Formula & Space group & Method & Enthalpy of formation [eV atom⁻¹] \\
\hline
RuNiSi & F-43m & LDA & 0.03 \\